| formula | space group | system | method | result | measured |
|---|---|---|---|---|---|
| Ag1 Li3 Lu4 S8 | P$\bar{3}$m1 | - | HSE06 hybrid DFT | strong-absorption onset (α = 10 μm⁻¹) 3.511 eV; 589 nm reflectivity 19.40 %; refractive index n (λ = 589 nm) 2.574; extinction coefficient κ (λ = 589 nm) 0.000; refractive index n (λ = 193 nm) 2.639; extinction coefficient κ (λ = 193 nm) 0.973 | - |
| Mg1 Pb1 Se2 | Pmc2$_{1}$ | at the lattice parameters of PbCdSe$_{2}$ | SCAN0 | strong-absorption onset (α = 10 μm⁻¹) 3.894 eV; 589 nm reflectivity 17.16 %; refractive index n (λ = 589 nm) 2.414; extinction coefficient κ (λ = 589 nm) 0.000; refractive index n (λ = 193 nm) 1.680; extinction coefficient κ (λ = 193 nm) 1.823 | - |
| HfV2WO10 | P4 | at 2.5 GPa | DFT (PBEsol) | strong-absorption onset (α = 10 μm⁻¹) 3.126 eV; 589 nm reflectivity 20.62 %; refractive index n (λ = 589 nm) 2.655; extinction coefficient κ (λ = 589 nm) 0.138; refractive index n (λ = 193 nm) 1.751; extinction coefficient κ (λ = 193 nm) 1.210 | - |
| Ge1 S3 Sr2 | C2/c | - | rSCAN | strong-absorption onset (α = 10 μm⁻¹) 2.975 eV; 589 nm reflectivity 22.10 %; refractive index n (λ = 589 nm) 2.774; extinction coefficient κ (λ = 589 nm) 0.000; refractive index n (λ = 193 nm) 1.623; extinction coefficient κ (λ = 193 nm) 1.332 | - |
| Al4 As1 N2 P1 | Pmm2 | - | r2SCAN+D3(BJ) | strong-absorption onset (α = 10 μm⁻¹) 1.996 eV; 589 nm reflectivity 24.66 %; refractive index n (λ = 589 nm) 2.866; extinction coefficient κ (λ = 589 nm) 0.519; refractive index n (λ = 193 nm) 2.057; extinction coefficient κ (λ = 193 nm) 1.723 | - |
| Zn2Cd2S2SeTe | Fmm2 | - | PBE0 | strong-absorption onset (α = 10 μm⁻¹) 3.890 eV; 589 nm reflectivity 18.04 %; refractive index n (λ = 589 nm) 2.477; extinction coefficient κ (λ = 589 nm) 0.000; refractive index n (λ = 193 nm) 2.855; extinction coefficient κ (λ = 193 nm) 1.539 | - |
| As3 Cd1 Cs1 Zn3 | Pmm2 | - | mBJ | strong-absorption onset (α = 10 μm⁻¹) 2.303 eV; 589 nm reflectivity 34.35 %; refractive index n (λ = 589 nm) 3.809; extinction coefficient κ (λ = 589 nm) 0.283; refractive index n (λ = 193 nm) 0.931; extinction coefficient κ (λ = 193 nm) 2.058 | - |
| Ba1 O4 Sr1 | C2/m | pressurized to 4 GPa | DFT (PBEsol) | strong-absorption onset (α = 10 μm⁻¹) 5.921 eV; 589 nm reflectivity 11.26 %; refractive index n (λ = 589 nm) 2.010; extinction coefficient κ (λ = 589 nm) 0.000; refractive index n (λ = 193 nm) 2.615; extinction coefficient κ (λ = 193 nm) 0.427 | - |
| Cl1 Se1 Y1 | Pmmn | - | MS1 | strong-absorption onset (α = 10 μm⁻¹) 3.504 eV; 589 nm reflectivity 15.70 %; refractive index n (λ = 589 nm) 2.312; extinction coefficient κ (λ = 589 nm) 0.000; refractive index n (λ = 193 nm) 2.218; extinction coefficient κ (λ = 193 nm) 1.047 | - |
| Ge2 In1 O7 Sc1 | C2/m | - | r2SCAN meta-GGA | strong-absorption onset (α = 10 μm⁻¹) 4.911 eV; 589 nm reflectivity 9.843 %; refractive index n (λ = 589 nm) 1.914; extinction coefficient κ (λ = 589 nm) 0.000; refractive index n (λ = 193 nm) 2.294; extinction coefficient κ (λ = 193 nm) 0.687 | - |
| As1 Li3 O4 | P$\bar{4}$3n | (001) plane strained biaxially by -1.5% | PBE0-1/3 | strong-absorption onset (α = 10 μm⁻¹) 8.469 eV; 589 nm reflectivity 5.408 %; refractive index n (λ = 589 nm) 1.606; extinction coefficient κ (λ = 589 nm) 0.000; refractive index n (λ = 193 nm) 1.744; extinction coefficient κ (λ = 193 nm) 0.000 | - |
| hexagonal BaF$_{2}$ | - | pressurized to 16 GPa | HSE06 hybrid DFT | strong-absorption onset (α = 10 μm⁻¹) 9.308 eV; 589 nm reflectivity 5.998 %; refractive index n (λ = 589 nm) 1.649; extinction coefficient κ (λ = 589 nm) 0.000; refractive index n (λ = 193 nm) 1.755; extinction coefficient κ (λ = 193 nm) 0.000 | BaF2 (Fm-3m) at ambient pressure: refractive index 1.47 (at 800 nm) |
| Cu2 Si1 Te4 Zn1 | Ama2 | - | PBE0 | strong-absorption onset (α = 10 μm⁻¹) 2.455 eV; 589 nm reflectivity 30.38 %; refractive index n (λ = 589 nm) 3.453; extinction coefficient κ (λ = 589 nm) 0.093; refractive index n (λ = 193 nm) 2.392; extinction coefficient κ (λ = 193 nm) 2.198 | - |
| As4 Hg1 Mg4 Zn1 | P3m1 | -4.5% uniaxial deformation along [0001] | DFT (PBEsol) | strong-absorption onset (α = 10 μm⁻¹) 1.327 eV; 589 nm reflectivity 44.47 %; refractive index n (λ = 589 nm) 4.573; extinction coefficient κ (λ = 589 nm) 1.373; refractive index n (λ = 193 nm) 0.876; extinction coefficient κ (λ = 193 nm) 2.445 | - |
| YScIn2N4 | I-4m2 | - | mBJ | strong-absorption onset (α = 10 μm⁻¹) 3.350 eV; 589 nm reflectivity 23.51 %; refractive index n (λ = 589 nm) 2.883; extinction coefficient κ (λ = 589 nm) 0.000; refractive index n (λ = 193 nm) 2.124; extinction coefficient κ (λ = 193 nm) 1.878 | - |
| C1 K1 N1 | Cc | pressurized to 1 GPa | DD-PBE0 | strong-absorption onset (α = 10 μm⁻¹) 10.54 eV; 589 nm reflectivity 3.186 %; refractive index n (λ = 589 nm) 1.435; extinction coefficient κ (λ = 589 nm) 0.000; refractive index n (λ = 193 nm) 1.506; extinction coefficient κ (λ = 193 nm) 0.000 | C1 K1 N1 (Fm-3m) at ambient pressure: refractive index 1.41 (single crystal, at 589 nm, 298 K) |
| Al2 Mg1 O6 Sn1 | P$\bar{3}$m1 | - | evGW0@r2SCAN | strong-absorption onset (α = 10 μm⁻¹) 7.367 eV; 589 nm reflectivity 6.679 %; refractive index n (λ = 589 nm) 1.697; extinction coefficient κ (λ = 589 nm) 0.000; refractive index n (λ = 193 nm) 1.818; extinction coefficient κ (λ = 193 nm) 0.093 | - |
| Cu2 K2 Se4 Ti1 | C222 | - | r2SCAN meta-GGA | strong-absorption onset (α = 10 μm⁻¹) 2.220 eV; 589 nm reflectivity 28.13 %; refractive index n (λ = 589 nm) 3.219; extinction coefficient κ (λ = 589 nm) 0.338; refractive index n (λ = 193 nm) 2.051; extinction coefficient κ (λ = 193 nm) 1.238 | - |
| thortveitite-type Mg$_{2}$As$_{2}$O$_{7}$ | - | uniaxial ε_[010] = +2%, ε$_{⊥}$ = 0 | HSE06 hybrid DFT | strong-absorption onset (α = 10 μm⁻¹) 6.463 eV; 589 nm reflectivity 6.704 %; refractive index n (λ = 589 nm) 1.699; extinction coefficient κ (λ = 589 nm) 0.000; refractive index n (λ = 193 nm) 2.033; extinction coefficient κ (λ = 193 nm) 0.143 | - |
| Li9 N1 Se3 | Pm$\bar{3}$m | at the lattice parameters of Li$_{9}$NS$_{3}$ | HLE16 | strong-absorption onset (α = 10 μm⁻¹) 4.925 eV; 589 nm reflectivity 12.90 %; refractive index n (λ = 589 nm) 2.121; extinction coefficient κ (λ = 589 nm) 0.000; refractive index n (λ = 193 nm) 2.877; extinction coefficient κ (λ = 193 nm) 1.734 | - |
| Ge1 Si1 | P$\bar{4}$m2 | (100) plane strained biaxially by +1% | HSE06 hybrid DFT | strong-absorption onset (α = 10 μm⁻¹) 2.687 eV; 589 nm reflectivity 34.68 %; refractive index n (λ = 589 nm) 3.865; extinction coefficient κ (λ = 589 nm) 0.032; refractive index n (λ = 193 nm) 1.111; extinction coefficient κ (λ = 193 nm) 2.939 | - |
| B2 Ca1 O4 | Cccm | - | SCAN | strong-absorption onset (α = 10 μm⁻¹) 8.506 eV; 589 nm reflectivity 6.742 %; refractive index n (λ = 589 nm) 1.701; extinction coefficient κ (λ = 589 nm) 0.000; refractive index n (λ = 193 nm) 1.898; extinction coefficient κ (λ = 193 nm) 0.069 | - |
| Se1 Te7 Zn8 | Pmm2 | +2.4% [100]/[001] shear strain | DFT (PBEsol) | strong-absorption onset (α = 10 μm⁻¹) 2.402 eV; 589 nm reflectivity 31.46 %; refractive index n (λ = 589 nm) 3.535; refractive index n (λ = 193 nm) 1.451 | - |
| Y2Ga4ScAlN8 | Amm2 | -2% uniaxial strain along [001] | HLE16 | strong-absorption onset (α = 10 μm⁻¹) 4.023 eV; 589 nm reflectivity 17.98 %; refractive index n (λ = 589 nm) 2.472; extinction coefficient κ (λ = 589 nm) 0.000; refractive index n (λ = 193 nm) 2.436; extinction coefficient κ (λ = 193 nm) 1.890 | - |
| O2 Sr1 | Pnma | (001) plane strained biaxially by +0.8% | r2SCAN meta-GGA | strong-absorption onset (α = 10 μm⁻¹) 6.548 eV; 589 nm reflectivity 6.918 %; refractive index n (λ = 589 nm) 1.714; extinction coefficient κ (λ = 589 nm) 0.000; refractive index n (λ = 193 nm) 1.948; extinction coefficient κ (λ = 193 nm) 0.134 | - |
| Cd5 Hg3 S8 | P3m1 | ordered, space group P3m1, 25% unlike pairs | TPSSh | strong-absorption onset (α = 10 μm⁻¹) 2.757 eV; 589 nm reflectivity 19.40 %; refractive index n (λ = 589 nm) 2.523; extinction coefficient κ (λ = 589 nm) 0.332; refractive index n (λ = 193 nm) 2.253; extinction coefficient κ (λ = 193 nm) 1.108 | - |
| SnTe | P63/mmc | started as wurtzite | HSE06 hybrid DFT | strong-absorption onset (α = 10 μm⁻¹) 1.063 eV; 589 nm reflectivity 48.86 %; refractive index n (λ = 589 nm) 3.079; extinction coefficient κ (λ = 589 nm) 2.728; refractive index n (λ = 193 nm) 0.965; extinction coefficient κ (λ = 193 nm) 1.574 | SnTe (Fm-3m): refractive index 6.5 (at 1000 nm, 298 K) |
| Cu2 Lu1 O2 Sc1 Se2 | P4mm | -4.5% uniaxial deformation along [110] | TASK | strong-absorption onset (α = 10 μm⁻¹) 2.828 eV; 589 nm reflectivity 22.80 %; refractive index n (λ = 589 nm) 2.828; extinction coefficient κ (λ = 589 nm) 0.000; refractive index n (λ = 193 nm) 2.888; extinction coefficient κ (λ = 193 nm) 1.310 | - |
| Mg2 Pb1 Te4 Zn1 | Pm | uniaxial ε_[100] = +1.5%, ε$_{⊥}$ = 0 | DFT (PBEsol) | strong-absorption onset (α = 10 μm⁻¹) 1.879 eV; 589 nm reflectivity 37.75 %; refractive index n (λ = 589 nm) 3.993; extinction coefficient κ (λ = 589 nm) 0.855; refractive index n (λ = 193 nm) 1.152; extinction coefficient κ (λ = 193 nm) 2.147 | - |
| Hf2N2Se | P63/mmc | - | DFT (PBEsol) | strong-absorption onset (α = 10 μm⁻¹) 2.660 eV; 589 nm reflectivity 30.29 %; refractive index n (λ = 589 nm) 3.448; extinction coefficient κ (λ = 589 nm) 0.011; refractive index n (λ = 193 nm) 2.378; extinction coefficient κ (λ = 193 nm) 2.181 | - |
| Cd5S4Se | I4/m | +1% uniaxial strain along [001] | mBJ | strong-absorption onset (α = 10 μm⁻¹) 3.378 eV; 589 nm reflectivity 21.56 %; refractive index n (λ = 589 nm) 2.734; extinction coefficient κ (λ = 589 nm) 0.002; refractive index n (λ = 193 nm) 1.767; extinction coefficient κ (λ = 193 nm) 1.749 | - |
| LiAlS2 | R3m | - | HSE06 hybrid DFT | strong-absorption onset (α = 10 μm⁻¹) 5.415 eV; 589 nm reflectivity 15.40 %; refractive index n (λ = 589 nm) 2.292; extinction coefficient κ (λ = 589 nm) 0.000; refractive index n (λ = 193 nm) 3.546; extinction coefficient κ (λ = 193 nm) 1.087 | - |